shorted capacitor of wurtzite Al0.67Sc0.33N (0001) on Ti-ended TiN(111) and under Al(111), 8 cation planes thick, ordered alloy with zigzag chains of the rarer cation, rock-salt TiN and fcc Al strained to fit the film, abrupt single-domain model, polarized away from the top interface, planes counted from the interface that the polarization points away from by r2SCAN+rVV10 (remark: not checked against measurements; the bottom electrode is strained by up to 5.6%; an electrode reconstructed) => DOS at the Fermi level in cation layer 7 0.0066 per eV per cation, DOS at the Fermi level in cation layer 8 0.021 per eV per cation
single Mo atom adsorbed on Rh(110) by transition-state theory on PBEsol (remark: the same calculation in r2SCAN+rVV10 missed its lab check on barriers; the adatom is metastable, as it's lower once it enters or rearranges the surface) => single-path hopping rate in the most favorable direction at 25 °C 310000 s⁻¹, single-path hopping rate in the most favorable direction at 100 °C 7.2e+06 s⁻¹, single-path hopping rate in the most favorable direction at 250 °C 2.6e+08 s⁻¹, single-path hopping rate in the most favorable direction at 400 °C 1.9e+09 s⁻¹
amorphous Al2O3 with 7.2 OH per nm², C atom (bonded to H and 2 C; one of 3 alike) of intact adsorbed pyridine, coverage 0.90 per nm² by HSE06 ΔSCF on r2SCAN+rVV10 geometries (remark: one small patch, and a learned potential made the glass; the surface is metastable, as it has a lower form) => C 1s XPS binding energy referred to the vacuum level of the surface before adsorption and calibrated to a single measured peak 291.10 eV
initially bare Si(100), with buckled dimers (p(2×2)), then modified (added Cl: 6.8 per nm²), recoil ejection of SiCl from the surface, kick along the outward normal to the group SiCl as a whole, which has 3 Si-Si bonds to the surface and whose Si lies 1.94 Å below the highest atom, 1.18 nm² cell at 0 K, one trajectory after a recoil of 9.526 eV by r2SCAN molecular dynamics => maximum slab-atom displacement d_max as the SiCl clears the surface 1.08 angstrom
stepped 4H-SiC(000-1) surface with bilayer steps, H-terminated except at the reaction site, reaction AlCl3(g) → AlCl2* + Cl* (dissociative adsorption; AlCl2 goes to the Si atom and Cl to the C atom) at an atom of a step's edge and a top atom bonded to it (bare Si and bare C), 2.62 nm² slab cell by r2SCAN+rVV10 => product-state bond length of the newly formed Al–Si bond 2.45 angstrom, product-state bond length of the newly formed Cl–C bond 1.85 angstrom
bare monoclinic HfO2(-111), C atom (in C2H6N; bonded to 3 H and N; C-N 1.45 Å) of reacted SiMe2(NMe2)2 (split into C4H12NSi (on Hf and O) and C2H6N (on Hf)), coverage 0.76 per nm² by PBEsol ΔSCF on r2SCAN+rVV10 geometries (remark: not checked against measurements; other products may be lower) => C 1s photoemission peak shift on the binding-energy scale, taking C coordinated to 3 H and one N in vapor-phase SiMe2(NMe2)2 as zero -0.58 eV
the gas-phase ligand exchange Al(CH3)2Cl + Si2H6 → AlH(CH3)Cl + CH3SiH2SiH3 by ωB97X-D3(BJ) => activation entropy at 298 K and 1 bar relative to the separated reactants on the singlet surface -184.4 J/(mol K), ΔE_ZPE (singlet TS minus separated reactants) 11.3 kJ mol⁻¹
amorphous In-Ga-Zn oxide (In:Ga:Zn = 1:4:1), O atom (bonded to 2 In and 1 Ga; 2.84 Å from the defect) at an O vacancy (charge +2; the missing O was bonded to 3 Ga; nearest metals Ga at 1.8 Å, Ga at 2.1 Å, Ga at 2.3 Å, In at 2.8 Å and Ga at 3.3 Å) by LAK on r2SCAN geometries (remark: such values missed their lab check; a learned potential made the glass; includes a lasting rearrangement of the glass) => C_Q (e²qQ/h) of ¹⁷O 5.38 MHz
reaction H2O* + O* → 2 OH* on Si-terminated tetragonal WSi2(112) by rev-vdW-DF2 (remark: not checked against measurements; the surface itself rearranges) => energy of reaction with all species adsorbed separately -1.39 eV
atomic N adsorbed on Si/Ti-terminated C54-TiSi2(131) (axes a < b < c) by optB88-vdW//rev-vdW-DF2 (remark: the same calculation in rev-vdW-DF2 missed its lab check) => reaction energy of formation from gaseous NH3 and gaseous H2 -0.90 eV
clean molybdenum (110) surface, MoCl5 adsorbed on a full inhibitor layer of 1,3-dimethylimidazol-2-ylidene (bound by IMe → C5H7N2* + ½ H2; 2.6 per nm²), less one molecule per cell,, lateral cell area: 1.54 nm² by r2SCAN+rVV10 (remark: not checked against measurements) => energy change on adsorption of the intact molecule (negative if bound) -5.79 eV
copper (Fm-3m, cubic), interstitial H paired with Ta substituting for Cu, cell with 108 lattice sites, defect–defect distance 1.91 Å, 3 bridging host atoms, H 3-fold coordinated to Cu by PBEsol on rescaled r2SCAN geometries (remark: not checked against measurements) => pair binding energy (positive when binding is favorable) -0.135 eV
isolated neutral Co–Co atom pair, lowest potential curve found, separated-atom asymptote set to zero by scalar-relativistic LDA (remark: not checked against measurements) => interaction potential at an internuclear distance of 2 Å -4.097 eV
HfO2 on (110) GaAs, O atom (bonded to 4 Hf at 2.17 to 2.25 Å; 4.8 Å into the amorphous HfO2 from the interface) in a stack by HSE06 (remark: one small model of the interface) => IAO partial charge on O in the ground state -0.80 e
adsorbed CC(O)CC(CF2)O on Al-terminated θ-CuAl2(001) by r2SCAN+rVV10//rev-vdW-DF2 (remark: the same calculation in rev-vdW-DF2 missed its lab check; the surface itself rearranges) => formation energy referenced to gas-phase CH4, H2O, HF and H2 8.43 eV
the reaction SiCl2CH3* → SiClCH3* + Cl* on Si-terminated CoSi2(111) by optB88-vdW//rev-vdW-DF2 (remark: the same calculation in rev-vdW-DF2 missed its lab check) => activation energy from the adsorbed reactant 0.26 eV
reaction Ta(Cp)* → Ta* + (Cp)* on Al-terminated Al3Ta(110) by RPBE//rev-vdW-DF2 (remark: this method puts whole depositions too far uphill) => energy of reaction with all species adsorbed separately 2.18 eV
amorphous InGaZnO_x (In/Ga/Zn molar ratio 4/1/1), H atom (neighbours In at 1.82 Å (which has 4 O), In at 2.10 Å (5 O); nearest O at 2.67 and 2.69 Å) at an O vacancy holding two H (charge 0; as two H on metals; the missing O was bonded to 3 In and 1 Zn; nearest metals In at 2.1 Å, In at 2.1 Å, In at 2.1 Å, In at 3.3 Å and In at 3.8 Å) by LAK on r2SCAN geometries (remark: such values missed their lab check, which had only other elements; a learned potential made the glass; includes a lasting rearrangement of the glass) => NQCC C_Q for ²H 0.041 MHz, EFG tensor asymmetry 0.60
the aqueous half-reaction [CuBr(H2O)4]⁺ + e⁻ ⇌ [CuBr(H2O)3] + H2O by PBE0-D3(BJ)/SMD//B3LYP-D4 with 12 explicit outer waters (remark: the method's mean absolute error on like measurements is 0.19 V) => standard electrode potential vs SHE 0.46 V
SiH adlayer on the Ni-terminated δ-Ni2Si(100) surface (lattice parameters b < a < c), simulation cell of 1.05 nm² in the surface plane by RPBE//rev-vdW-DF2 (remark: not checked against measurements; lies above a mixture of thinner and denser layers in rev-vdW-DF2) => ΔEf per adsorbate at 3.8 nm^-2 vs. SiH4(g) and H2(g), mean -0.64 eV, ΔEf per adsorbate at 5.7 nm^-2 vs. SiH4(g) and H2(g), mean -0.62 eV
low-density amorphous structure of InGaZnO4 at 5.53 grams per cubic centimetre, O atom (bonded to 3 In and 1 Ga; to 3 In without the defect; 3.59 Å from the defect) at interstitial H (charge -1; as H on metal; nearest metals Zn at 1.6 Å, Zn at 1.7 Å, In at 3.2 Å, In at 3.4 Å and Zn at 3.4 Å) by r²SCAN (remark: not checked against measurements; a learned potential made the glass; usually not the lowest form at this charge; without the cell's charged background, about 0.2 eV higher per unit of positive charge; with the core hole its sign may differ) => O 1s binding energy shift in the initial-state approximation, relative to the O mean in the pristine film 0.15 eV, O 1s BE shift (initial state only, same atom, defective minus pristine) 0.26 eV
nitrogen incorporated in place of oxygen in an amorphous In-Zn-O network (In-to-Zn ratio of 1 to 1), at an O position whose bonds to In were 2.08, 2.09, 2.26 and 2.33 Å long before the defect was created by r²SCAN (remark: a learned potential made the glass; not checked against measurements, and a related check on crystals missed; one site in one model; includes a lasting rearrangement of the glass) => energy of reaction of ½N2 with the oxygen vacancy of charge +2 to give a filled site of charge -1 (Fermi level at the bottom of the conduction band, negative if energetically favourable) 2.50 eV
gaseous Ru(CO)2(N2), name: dicarbonyl(dinitrogen)ruthenium by ωB97M-V//ωB97X-D3(BJ) => ruthenium 4d content of the orbital vacated by vertical electron removal 80 %, ruthenium 5s content of the orbital vacated by vertical electron removal 16 %, hole-orbital RMS radius (vertical ionisation) 1.3 angstrom
ring fragment cyclo[C(C(CH2)(CH3))CHCHC(CH3)CHCH] adsorbed on the Ru(10-15) facet by detailed balance with unit sticking on r2SCAN+rVV10//rev-vdW-DF2 (remark: the same calculation in rev-vdW-DF2 missed its lab check on binding energies) => log10 of the thermal desorption rate constant k_des in s⁻¹ at 200 °C -28.5, log10 of the thermal desorption rate constant k_des in s⁻¹ at 300 °C -20.1, log10 of the thermal desorption rate constant k_des in s⁻¹ at 400 °C -14.2
B2 MgRh by HSE06 (remark: not checked against measurements) => total Fermi surface area, summed over both spins 38.9 Å⁻², average Fermi velocity 9.73 ×10⁵ m/s, Fermi-level DOS per atom 0.371 states/(eV atom)
P21/c ZrO2 with N substituting on 3.12% of anion sites, charge-balanced by O vacancies at 1.56% site concentration, epitaxially matched to polar-phase (001) at +2% in-plane biaxial strain, oriented to minimize its own energy, Zr32O61N2 cell by r2SCAN+rVV10 => mass per unit volume 5.767 g/cm³, effective IR-active phonon frequency 351 cm^-1
monoclinic arsenic selenide (P2_1/c, monoclinic), interstitial B atom by DD-RSH-CAM (remark: a charge may not be stable; a lower state may be missing; this method missed its lab check) => (3+/+) level relative to the valence band maximum 0.25 eV, (3+/+) level's depth below the conduction band minimum 1.93 eV
Si4O5N2 on Si(001), Si dangling bond (backed by three Si, a centre of the Pb family) with added H near the interface, 0.9 Å into the Si from interface 1 by HSE06 (remark: one site in one model; a lower structure may be missing; this method missed its lab check) => passivation energy relative to H2 molecules (negative if exothermic) with the Fermi level at Si midgap -0.93 eV
polar orthorhombic (Pca21) ZrO2 with Sc on 6.25% of the cation sites and compensating vacancies on 1.56% of the O sites, (111) film at +3% biaxial strain, one quasi-random Zr30Sc2O63 cell, lowest unconstrained path found for polarization reversal in 32 formula units by HSE06 on r2SCAN+rVV10 geometries (remark: not checked against measurements; the polar phase is strongly distorted; its saddle is one of uniform reversal) => energy barrier for polarization reversal 13.6 meV per formula unit
(210) twin interface in MnP-type NiSi by r²SCAN => minimum Ni-Ni distance 2.53 angstrom, shortest Ni–Si interatomic distance 2.25 angstrom, minimum Si-Si distance 2.56 angstrom
aqueous cleavage of the Ge-Si bond of Ge(OSiH3)2(SiH3)-SiH3 (a cluster model of SiGe under its native oxide) by F⁻, 3 additional explicit water molecules, 1 M etchant, associative mechanism by PBE0-D3(BJ)/SMD//B3LYP-D4 (remark: this method missed its lab check; in ωB97M-V/SMD it lies below a neighboring minimum, so is no barrier from that side) => Gibbs energy ΔG of transition state 3 (hydrogen transfer step) with respect to infinitely separated reactants at 25 °C 129.4 kJ mol⁻¹
clean tungsten (110) surface, reaction Ru(tmm)(CO)3 → C7H5O3Ru* + H* (by C-H scission; Ru(tmm)(CO)3 = tricarbonyl(trimethylenemethane)ruthenium) at a full inhibitor layer of butylphosphonic acid (bound by BuPO3H2 → PC4H10O3* + ½ H2; 5.4 per nm²), less one molecule per cell,, lateral cell area: 1.48 nm² by r2SCAN+rVV10 (remark: not checked against measurements; the reference layer relaxed to a lower form) => adsorbed-product state energy with respect to the isolated reactants 1.14 eV